{"compound": "ZrSnSe₂S₂", "space_group": "P2/m", "system": "ultrathin sheet, thickness of 3 layers", "method": "PBE+D3(BJ)", "electronic density of states near the Fermi level (within about 0.2 eV) [states/eV per atom]": 0.181}
{"compound": "defect chalcopyrite ZnGa2Te4", "space_group": "I-4", "method": "SevenNet-l3i5 (machine-learned potential)", "formation energy [eV/atom]": -0.40}
{"compound": "NbMoS₄", "space_group": "P6̄m2", "system": "neutral vacant Nb site, 24-atom host supercell, chemical potentials taken from the elemental phases", "method": "PBE+D3(BJ)", "defect formation enthalpy ΔHf [eV]": 5.73}
{"compound": "NaCl", "system": "film, in (001) orientation,, ca. 14 Å thick, outermost sodium exchanged for silver", "method": "DFT-LDA", "electron affinity χ [eV]": 4.23}
{"compound": "Sc₂AlGaSiO₈", "space_group": "Cm", "method": "r²SCAN", "remark": "doubtful", "reciprocal of the direction-averaged inverse hole effective mass [mₑ]": 2.297}
{"compound": "CuPt-ordered In₀.₅Ga₀.₅P", "system": "(112̄0) facet, 4.1 Å thick layer", "method": "HSE06@PBE", "computed bandgap energy [eV]": 2.61, "experimental value": "bulk In0.5Ga0.5P (CuPt-ordered, R3m): band gap 1.85 eV (298 K, ordered alloy, smallest gap observed)"}
{"compound": "HgMg4ZnS4Se2", "space_group": "Cm", "system": "Bi substituting for S (site 1 of 4), 1 in 8", "method": "r²SCAN", "substitution energy E_sub [eV]": 3.72}
{"compound": "InAlO₃", "space_group": "R3c", "method": "DFT-LDA", "average volume per atom [Å³ per atom]": 10.0}
{"compound": "CuPt-ordered GaP₀.₅As₀.₅", "space_group": "R3m", "system": "(112̄0) facet, 4.0 Å thick layer", "method": "GGA-PBE", "E_vac − E_VBM [eV]": 4.97}
{"compound": "rutile-type CaBr₂", "system": "(001) facet, 6.6 Å thick layer", "method": "PBEsol+D3", "electron affinity χ [eV]": 2.14}
{"compound": "TiMo", "space_group": "Cmmm", "system": "(100) facet, 6.3 Å thick layer", "method": "r²SCAN", "electronic density of states near the Fermi level (within about 0.2 eV) [states/eV per atom]": 1.396}
{"compound": "hcp Tc", "system": "(101̄0) facet, 11.8 Å thick layer", "method": "GGA-PBEsol", "surface energy [J/m^2]": 2.87}
{"compound": "A-type Lu₂O₃", "system": "(0001) facet, 5.7 Å thick layer", "method": "PBE+D3(BJ)", "electron affinity χ [eV]": 3.06, "experimental value": "Lu2O3 (Ia-3): electron affinity 2 eV"}
{"compound": "D03 Fe₃Ga", "space_group": "Fm3̄m", "system": "(110) facet, 8.0 Å thick layer", "method": "GGA-PBEsol", "electronic density of states near the Fermi level (within about 0.2 eV) [states/eV per atom]": 0.941, "spin polarization around the Fermi energy [%]": -40.48, "largest local magnetic moment (spin contribution) [μB]": 2.458}
{"compound": "Sn4Se5S3", "space_group": "P1", "method": "PBE0", "computed bandgap energy [eV]": 2.95}
{"compound": "CsAlS₂", "space_group": "Fd3̄m", "method": "MACE-MPA-0 (machine-learned potential)", "average volume per atom [Å³ per atom]": 33.7}
{"compound": "NiCu", "space_group": "P-6m2", "system": "(11-20) surface, 7.4 Å film", "method": "GGA-PBEsol", "surface energy [J/m^2]": 2.36}
{"compound": "Heusler MnNi₂Sb", "method": "r²SCAN", "electronic density of states near the Fermi level (within about 0.2 eV) [states/eV per atom]": 0.479, "average electron speed at the Fermi level [10⁵ m/s]": 5.003, "spin polarization around the Fermi energy [%]": -14.30, "largest local magnetic moment (spin contribution) [μB]": 3.847}
{"compound": "HgZn3S4", "space_group": "Cm", "system": "(010) surface, 9.6 Å film", "method": "PBEsol+D3(BJ)", "electron affinity χ [eV]": 4.15}
{"compound": "ordered GaTe₀.₂₅Se₀.₇₅", "space_group": "P3m1", "system": "Br atom occupying a Se lattice site (site 1 of 3), (0001)-oriented, in-plane biaxial strain of +2.4%, 1 of 12 sites doped", "method": "r²SCAN+rVV10", "remark": "doubtful: the moment doesn't fit the electron count, so bands are partly filled on this k-mesh", "M_tot per cell [μB]": 0.556, "largest local magnetic moment (spin contribution) [μB]": 0.029}
{"compound": "Sr2TiSnO6", "space_group": "I4/m", "system": "(100) surface, 11.3 Å film", "method": "r²SCAN", "surface energy [J/m^2]": 1.26}
{"compound": "YSc₂AlN₄", "space_group": "Cm", "method": "r²SCAN", "average volume per atom [Å³ per atom]": 11.6}
{"compound": "WTiMoS₆", "space_group": "Cm", "system": "ultrathin sheet, thickness of 2 layers", "method": "PBE+D3(BJ)", "remark": "doubtful", "E_vac − E_VBM [eV]": 6.00}
{"compound": "α-cristobalite SiO₂", "space_group": "P4₃2₁2", "system": "(001) facet, 7.0 Å thick layer", "method": "DFT-LDA", "computed bandgap energy [eV]": 3.56, "experimental value": "bulk SiO2 (phase not stated): band gap 9.0 eV (300 K)"}